When a Cl atom (bonded to 3 Ru of the surface) of reacted HfCp2Cl2 (split into C10H10ClHf (on Ru) and Cl (on Ru)) on pristine ruthenium (0001) substrate (areal coverage of 0.99 per square nanometer) is calculated with PBEsol ΔSCF on r2SCAN+rVV10 geometries (remark: not checked against measurements; other products may be lower), the core-level Cl 2p3/2 binding-energy shift (relative to Cl bonded to Hf in gaseous HfCp2Cl2, after adding the adsorbate-free surface's work function) is -0.02 eV. We ran DFT-HSE06 on La-doped wurtzite AlN with La on 25% of cation sites, confined to alternate (0001) planes (fully relaxed Al36La12N48 supercell) and found that its longitudinal sound speed along c at open circuit is 7.88 km/s. We ran r2SCAN+rVV10 with HSE06 band edges on interstitial Fe in 2H-MoS2 [P63/mmc] (remark: a lower state may be missing) and found that its zero phonon line (hole capture at charge 0) is 0.85 eV, its relaxation energy (hole capture at charge 0) is 0.16 eV, its mean phonon energy (hole capture at charge 0) is 42 meV, its lower bound on the Huang Rhys factor (hole capture at charge 0) is 3.9, its classical barrier to nonradiative capture (hole capture at charge 0) is 0.72 eV and its emission width at 300 K (hole capture at charge 0) is 0.24 eV. When Mo substituting for Hf in monoclinic hafnium(IV) oxide [P21/c] (N↑ − N↓ equivalent to 2 μB at q = -2 and 1 μB at q = -3) is calculated with HISS (remark: one charge is never the lowest (negative U); one charge would lose its carrier to a band), the mass-weighted displacement ΔQ between the charge states (-2/-3) is 5.07 amu^½ Å and the largest displacement of an atom between the charge states (-2/-3) is 0.39 Å.